## gas-phase reaction Si(CH3)2(N(CH3)2)2 + Si(O)(OSiH3)3 → Si(CH2)(CH3)(N(CH3)2)2 + Si(OH)(OSiH3)3, second reactant: a molecular model of a non-bridging oxygen, which is an Si-O radical; surface modeled: silica
PW6B95-D3(BJ)//ωB97X-D3(BJ) results
remark: not checked against measurements
298 K reaction enthalpy: -81.6 kJ mol⁻¹

## bimolecular gas-phase exchange HfF4 + BH3 → HfHF3 + BH2F
r2SCAN-D4//ωB97X-D3(BJ) results
remark: not checked against measurements
298 K reaction enthalpy: 69.7 kJ mol⁻¹